First-principles data

We ran r2SCAN meta-GGA on MgCd5S2Se4 (space group R3, No. 146) and found that its calculated widest band gap in the vicinity of the Fermi level is 1.572 eV and its calculated HOMO-LUMO energy gap ΔEHL is 1.572 eV.

When the point defect Se_{O} (site 5 of 5) in B-type yttrium oxide (1/18 substitution) is calculated with r²SCAN+D3(BJ), the calculated widest band gap in the vicinity of the Fermi level is 4.004 eV and the calculated HOMO-LUMO energy gap ΔEHL is 4.004 eV. When undoped Y2O3 (Ia-3) is measured, the band gap is 5.6 eV (approximate).